- RuPS (space group P2_1/c), V_P center: r2SCAN with HSE06 band edges (remark: further charges may be stable) number of unpaired electrons (q = 0) 1, number of unpaired electrons (q = -1) 0.00
- 1T-CoTe2, (01-13) face, outermost layer Te, subsurface Co: r2SCAN+rVV10 workfunction 5.06 eV
- Bi2MgBa2 (space group Cmc2_1), Te_Bi center, 4a site (0, 0.44, 0.79), most favorable growth conditions for the defect: r2SCAN+rVV10 with HSE06 band edges (remark: further charges may be stable) formation energy for EF in the middle of the band gap 0.40 eV
- BiB2O4F (space group P32), (2-1-11) surface, ending in O over BO, from the bulk band edges: HSE06 ionization potential 7.92 eV
- rutile SnO2 (space group P42/mnm), Nb on Sn's site next to a vacancy of Sn: HSE06 (remark: Nb_Sn–v_Sn(+1) can rearrange into a lower defect; the host may rearrange around Nb_Sn–v_Sn(+1); Nb_Sn–v_Sn can rearrange into a lower defect; v_Sn(0) can rearrange into a lower defect; the host may rearrange around v_Sn(0); v_Sn can rearrange into a lower defect) complex binding energy (Nb_Sn[+] + V_Sn[0] → (Nb_Sn-V_Sn)[+], positive means attraction) 1.65 eV
- GeSiS4 (space group I-4), S on Si's site: DD-RSH-CAM transition level ε(2-/-) measured from the VBM 2.76 eV, transition level ε(2-/-) measured down from the CBM 1.57 eV
- Sr3Ta4O12 (space group Im-3), (110) surface, ending in half a plane of O over SrTa2O2, 4 O and Sr2Ta2O2: r2SCAN workfunction 3.63 eV
- Sn3In4O12 (space group P1), Cr_Sn center, at (0.4, 0.69, 0.86), Wyckoff 1a: r2SCAN with HSE06 band edges luminescence band width at 300 K for capture of a hole by the defect with charge +1 0.54 eV